| Formula | Symmetry | System | Theory | Remark | Result |
|---|---|---|---|---|---|
| AlN | P63mc | Y on Al's site at the perfect basal screw dislocation, Burgers vector 1/3⟨11-20⟩, line along ⟨11-20⟩, core structure: shuffle set, in the middle of a six-membered ring, one defect per 12.4 Å of line | HSE06 on r2SCAN geometries | not checked against measurements | thermodynamically stable defect charge state at the core, midgap Fermi level 0.00 e; ground-state charge of the defect in bulk material away from the dislocation, EF at the middle of the band gap 0.00 e |
| cubic boron arsenide | F-43m | Be_i at the 90° As-core Shockley partial, Burgers vector 1/6⟨112⟩, line along ⟨110⟩, glide plane (111), core structure: glide set, with the double-period reconstruction, one defect per 13.5 Å of line | HSE06 on r2SCAN geometries | not checked against measurements | stable q (core site, EF 46% of the way from VBM to CBM) -2 e; most stable charge state in the bulk with the Fermi level 46% of the way up the gap 2 e; +2/+1 charge-state transition energy in the bulk crystal, away from the dislocation, referenced to the bulk valence band edge 1.26 eV; +1/0 charge-state transition energy in the bulk crystal, away from the dislocation, referenced to the bulk valence band edge 1.63 eV |
| cubic silicon | Fd-3m | Ag substituting for Si at the 90° Shockley partial, Burgers vector 1/6⟨112⟩, line along ⟨110⟩, glide plane (111), core structure: glide set, with the double-period reconstruction, one defect per 15.4 Å of line | HSE06 on r2SCAN geometries | not checked against measurements | thermodynamically stable defect charge state at the core, midgap Fermi level -1 e; ground-state charge of the defect in bulk material away from the dislocation, EF at the middle of the band gap 0.00 e; (+1/0) transition level above the bulk valence band maximum for the defect at the dislocation core 0.28 eV; (0/-1) transition level above the bulk valence band maximum for the defect at the dislocation core 0.40 eV; +1/0 charge-state transition energy in the bulk crystal, away from the dislocation, referenced to the bulk valence band edge 0.16 eV; 0/-1 charge-state transition energy in the bulk crystal, away from the dislocation, referenced to the bulk valence band edge 0.78 eV |
| cubic gallium arsenide | F-43m | substitutional Cr on the Ga site at the Ga core of a Lomer dislocation, Burgers vector 1/2⟨110⟩, line along ⟨110⟩, glide plane (001), core structure: 5/7 ring, one defect per 16.0 Å of line | HSE06 on r2SCAN geometries | not checked against measurements; the crystal between the cell's cores is strongly sheared | stable q (core site, EF 47% of the way from VBM to CBM) 0.00 e; most stable charge state in the bulk with the Fermi level 47% of the way up the gap -1 e; +1/0 charge-state transition energy in the bulk crystal, away from the dislocation, referenced to the bulk valence band edge 0.09 eV; 0/-1 charge-state transition energy in the bulk crystal, away from the dislocation, referenced to the bulk valence band edge 0.62 eV |
| an extra Sr atom in organosilicate glass (SiCOH) with one methyl group to three Si | - | Fermi level at mid-gap | HSE06 on r2SCAN geometries | not checked against measurements; the glass is a bond-switching model | stable charge state q 2 e |
| an extra Ru atom in amorphous Y2O3 | - | Fermi level at mid-gap | HSE06 on r2SCAN geometries | not checked against measurements; a learned potential made the glass | stable charge state q 2 e |